At the ωB97X-D3(BJ) level, the reactant complex of the gas-phase protolysis Ti(N(CH3)2)4 + HCOOH → Ti(N(CH3)2)3(HCOO) + HN(CH3)2 (singlet) shows a ΔS with respect to the free reactants at 298 K and 1 bar of -173.3 J/(mol K) and a sum of Hirshfeld charges on the atoms of the first reactant of 0.12 e. According to ωB97M-V//r2SCAN+rVV10, the reaction AcOH → OAc* + H* (by O-H scission, opening one of the surface's Si-Si bonds; AcOH = acetic acid) on Si(100)-(2×1) with two H per dimer, one on each dimer atom (1.18 nm² cell) (remark: not checked against measurements) has a ΔEr for forming the adsorbed products from the non-interacting reactants of -0.91 eV. According to transition-state theory on rev-vdW-DF2//r2SCAN+rVV10, the reaction O-H* + Hf(NMe2)4 → O-Hf(NMe2)3* + HNMe2 (Hf(NMe2)4 = tetrakis(dimethylamido)hafnium) at a full inhibitor layer of (3-aminopropyl)triethoxysilane (bound by APTES + H* → SiC7H18NO2* + C2H6O; 1.4 per nm²), less one molecule per cell, on a-SiO2 with an OH site density of 4.1 sites/nm² (1.45 nm² cell, gas at 10 Pa) (remark: not checked against measurements; from a constrained structure, not a true saddle; one patch of a glass that a learned potential made; the slab has a lower form; with estimated vibrations) has a base-10 logarithm of the reverse rate coefficient in s⁻¹ at 250 °C of 3.6 and a log10 of the probability of reaction per gas-surface collision at 250 °C of -0.9. At the ωB97M-V//r2SCAN+rVV10 level, HfI4 adsorbed on a full inhibitor layer of acetylacetone (enol) (bound by Hacac + OH* → C5H7O2* + H2O; 3.3 per nm²) on amorphous HfO2 with 6.7 OH per nm² (1.19 nm² cell) (remark: not checked against measurements; one patch of a glass that a learned potential made; the adsorbed precursor has a lower state, perhaps behind a barrier) shows an adsorption energy for molecular (undissociated) adsorption, negative if favourable of -0.67 eV. At the PBE0-D3(BJ)//ωB97X-D3(BJ) level, dissociative electron capture by Ni(OH)2 in the gas phase giving Ni(OH) + OH⁻ (remark: not checked against measurements) shows a reaction threshold energy from thermochemistry at 0 K of 2.46 eV. According to transition-state theory on HSE06-D3(BJ)//r2SCAN+rVV10, the reaction O-H* + RuCp2 → O-Ru(C5H5)* + CpH (RuCp2 = bis(cyclopentadienyl)ruthenium) on amorphous WO3 with an OH density of 4.1 nm⁻², as a model of native W oxide (1.46 nm² cell, gas at 10 Pa) (remark: r2SCAN+rVV10 missed its lab check on sticking probabilities; an approximate top, which may be no true saddle; one patch of a glass that a learned potential made; other bonds change too; with estimated vibrations) has a lg(r_net / s⁻¹) per site, competing pathways excluded, T = 150 °C of -4.1, a lg(r_net / s⁻¹) per site, competing pathways excluded, T = 250 °C of -2.6, a lg(r_net / s⁻¹) per site, competing pathways excluded, T = 350 °C of -1.8 and a lg(r_net / s⁻¹) per site, competing pathways excluded, T = 450 °C of -1.4. According to r2SCAN+rVV10+SOC, a vacancy of Sb in free-standing monolayer antimonene (buckled honeycomb) (remark: such values missed their lab check) has a (0/−1) level relative to the valence band maximum of 1.04 eV, a (0/−1) level's depth below the conduction band minimum of 0.19 eV and a CTL (0/-1) w.r.t. vacuum of -3.76 eV. According to DFT (r2SCAN), the vacancy–hydrogen complex (V(Ga)–H(i)) in InGaZnO4 (IGZO) in P2/m (Ga and Zn ordered in rows, charge -2, Cs symmetry, atom: the defect's H, with 1 O as neighbours) has a single-atom spring constant k_max along the stiffest direction with all other atoms clamped of 40.7 eV/Å², a self-force constant along the middle principal axis with the rest of the lattice frozen of 3.17 eV/Å², an on-site force constant along the softest direction (all other atoms fixed) of 2.21 eV/Å² and a harmonic ZPE(H) − ZPE(D) of 88 meV. According to r2SCAN+rVV10//rev-vdW-DF2, the reaction SiH3I* → SiH3* + I* on Si-terminated NiSi2(111) (remark: not checked against measurements) has a ΔEr (each adsorbed species calculated separately) of -1.17 eV. According to transition-state theory on optB88-vdW//r2SCAN+rVV10, dicarbonyl(methylcyclopentadienyl)(nitrosyl)molybdenum adsorbed on a full inhibitor layer of acetylacetone (enol) (bound by Hacac + OH* → C5H7O2* + H2O; 3.6 per nm²), less one molecule per cell, on a-Al2O3 with an OH site density of 7.2 sites/nm² (1.11 nm² cell, gas at 10 Pa) (remark: not checked against measurements; one patch of a glass that a learned potential made; the slab has a lower form; with estimated vibrations) has a log10 of the equilibrium fractional coverage by the intact molecule at 250 °C, ignoring reactions of -6.5. At the rev-vdW-DF2 level, SiH2Cl2 adsorbed on the clean Mo(110) surface (coverage 0.89 per nm², intact) (remark: the same calculation in r2SCAN+rVV10 missed its lab check; at best metastable, as a reacted form is lower in r2SCAN+rVV10) shows an adsorption energy (negative if bound) of -2.58 eV. At the optB88-vdW//rev-vdW-DF2 level, SiH3OC(CH3)(CHC(CH3)(O))(a) → SiH2OC(CH3)(CHC(CH3)(O))(a) + H(a) on NiSi (111) with Ni/Si termination (remark: not checked against measurements; a lower, chelated state may have been missed) shows a ΔEr (each adsorbed species calculated separately) of -1.03 eV. At the one-shot HSE06 on r2SCAN+rVV10 orbitals and geometries level, an unsupported 6-cation-layer (001) slab cleaved from ferroelectric o-Hf0.5Zr0.5O2 (Pca21) (polar axis c, Hf and Zr in alternate planes, at -3% biaxial strain, bare, faces named by its polarization as cut) (remark: not checked against measurements; the film left that phase as it relaxed, and what it became depends on the search; the k-mesh can miss a band edge) shows an ionization energy (IE) of the surface toward which the polarization points of 8.57 eV, an IP (P⁻ surface) of 8.57 eV, an electron affinity E_vac − EC on the side with positive bound polarization charge of 3.11 eV, an electron affinity (negative polarization face) of 3.11 eV and a theoretical bandgap energy (counting any surface states) of 5.47 eV. At the r2SCAN + T-matrix and Boltzmann transport level, phosphorus on the oxygen site (PO) in wurtzite beryllia (neutral, 1 unpaired electron, 1e20 defects/cm³, averaged over directions) (remark: this method missed its lab check; leaves out scattering by the defect's spin or reorientation; the change in the bonds probably reaches beyond the atoms calculated) shows a thermal conductivity (lattice part, 200 K) of 156 W/mK, a thermal conductivity (lattice part, 400 K) of 110 W/mK and a thermal conductivity (lattice part, 600 K) of 82.3 W/mK. According to HSE06 + a hydrogenic model with r2SCAN's band mass, hydrogen on the oxygen site (HO) in wurtzite zinc(II) oxide (remark: the host's gap may be too narrow; this method missed its lab check) has a (+1/0) level relative to the valence band maximum of 2.51 eV and a (+1/0) level's depth below the conduction band minimum of 0.03 eV. In the lab, ZnO (P63mc) shows a defect level below the conduction band of 47 meV (for H, donor, hydrogen bound in oxygen vacancy) and a defect level below the conduction band of 0.03 eV (for H, donor, approximate, EPR). According to rev-vdW-DF2//r2SCAN+rVV10, the reaction BuPO3H2 → C4H10O3P* + H* (by C-H scission; BuPO3H2 = butylphosphonic acid) on clean Ru(0001) surface (1.01 nm² cell) (remark: not checked against measurements) has an energy change from isolated reactants to adsorbed products, surface annealed of -1.75 eV. At the RPBE//rev-vdW-DF2 level, the reaction Al(CH3CH(CH2)CH3)I* → Al(CH3CH(CH2)CH3)* + I* on Al-terminated θ-CuAl2(001) shows an intrinsic activation energy of the surface step, from the adsorbed reactant of 0.24 eV. At the hybrid DFT (HSE06) level, B on Ga's site next to interstitial N in wurtzite GaN in P63mc (charge 0, spin 1/2, about Cs symmetry, nucleus: Ga with 5 N at 1.98 to 2.17 Å, 2.17 Å from the atom with the most spin) (remark: the isotropic part lacks core polarization) shows a Fermi contact term for ⁶⁹Ga of -22.0 MHz and a ⁶⁹Ga anisotropic hyperfine parameter b (A∥ = a + 2b) of -1.19 MHz. According to rev-vdW-DF2, W in place of one Si atom 1.9 Å below the Co/Si-terminated CoSi2(110) surface (remark: this method missed its lab check on pure metals) has a W_Si defect formation energy with chemical potentials from solid W and solid Si of 0.84 eV and a segregation energy relative to the equivalent site 3.8 Å below the surface (negative if this site is favored) of -0.18 eV. At the DFT (r2SCAN) level, the vacancy–hydrogen complex (V(Hf)–H(i)) in hafnon (hafnium orthosilicate) (charge -1, C1 symmetry, local vibrational mode: the 2nd highest of 3 found about its light atoms, mainly a stretch of Si-O, in a phonon gap) (remark: its lab check passed, but had no case like this; further local modes may be missing) shows a harmonic ¹⁶O → ¹⁸O isotope shift for the defect O atom of -26.1 1/cm and a change in harmonic wavenumber when one silicon-28 atom 1.71 Å from the defect's oxygen is replaced by silicon-30 of -6.6 1/cm. At the a collision-limit estimate on ωB97M-V//PBE0-D3(BJ) level, the gas-phase reaction [SnMe2]2 → 2 SnMe2 (remark: not checked against measurements) shows an upper limit of log10 k∞ (k∞ in s⁻¹) at 200 °C of 4.9, an upper limit of log10 k∞ (k∞ in s⁻¹) at 300 °C of 7.2 and an upper limit of log10 k∞ (k∞ in s⁻¹) at 400 °C of 8.7. At the ωB97M-V/SMD//B3LYP-D4 level, the second transition state in the aqueous cleavage of the Si-O bond of Si(NH2)3-OSiH3 (a cluster model of silicon oxynitride) by water (helped by H3PO4) (3 further explicit waters, etchant at 1 mol/L, associative path; at this point: H transfer) shows a Si-O WBO (bond to leaving group) of 0.60, a charge of the central Si in Knizia's intrinsic atomic orbital scheme of 1.78 e and a charge of the departing O atom in the intrinsic atomic orbital basis of -1.03 e. At the r2SCAN on r2SCAN+rVV10 geometries level, the reaction Si-O + NH3 → Si-NH2 + H-O of one molecule with one Si-O bond in fluorinated silicate glass (SiOF) containing 7 at.% F (Si36F8O68 cell) (at one 1.63 Å bond picked for a low transition state and for a low product, with the attacked Si bonded to 4 O, and the leaving O to 2 Si at an angle of 123° to the bond) (remark: not checked against measurements; the glass is a bond-switching model; other bonds change too) shows a pre-reactive complex energy relative to the separated reactants (free molecule and empty glass) of -0.23 eV. According to r2SCAN+rVV10//rev-vdW-DF2, CH2C(CH2)OH adsorbed on Cu(111) (remark: the same calculation in rev-vdW-DF2 missed its lab check) has a reaction energy to form it from the gases CH4, H2O and H2 of 3.47 eV.